Simulation summary

## InPdSrZn₂ (space group Imm2)
r2SCAN results
unscreened Drude plasma energy: 5.52 eV
minimum unscreened plasma energy over polarizations: 4.38 eV
position of the lowest plasmon resonance: 10.39 eV
−ε_1/ε_2 at 633 nm: 1.6
fraction of incident sunlight absorbed by an opaque specimen: 25 %
visible transmittance T_vis at a film thickness of 10 nm: 37 %

## ordered Cs₁.₅K₀.₅TeO₃ (space group P-3m1)
r2SCAN+rVV10 results
ΔH_f: -1.68 eV atom⁻¹

## MgPd₆W (space group P4/mmm)
r2SCAN results
second-order elastic constant C11: 270 GPa
second-order elastic constant C12: 144 GPa
second-order elastic constant C13: 138 GPa
second-order elastic constant C33: 251 GPa
second-order elastic constant C44: 104 GPa
second-order elastic constant C66: 115 GPa

## V3InC (space group Cmcm)
r2SCAN results
average volume per atom: 13.7 Å³/atom

## Ce₂CmO₆ (space group P-3m1)
r2SCAN results
n(Ce 5d) per atom summed over filled states: 1.3
cerium 5d band centre (filled states only, Fermi level at zero): -3.24 eV
n(Ce 4f) per atom summed over filled states: 0.9
cerium 4f band centre (filled states only, Fermi level at zero): -1.69 eV
occupation number n_6d per Cm atom: 1.3
mean energy of the occupied curium 6d states measured from E_F: -3.32 eV

## Tl3U2NpSe6 (space group C2/m)
r2SCAN+rVV10 results
μ_0M_s: 0.32 T

## CrRuTaV (space group F-43m)
r2SCAN results
n(Ru 4d) per atom summed over filled states: 7.2
ruthenium 4d band centre (filled states only, Fermi level at zero): -3.67 eV

## Ga₄La₃Ni₂ (space group C2/m)
r2SCAN results
Im ε_inter at ħω = 3 eV: 11
Im ε_inter at ħω = 5 eV: 6.9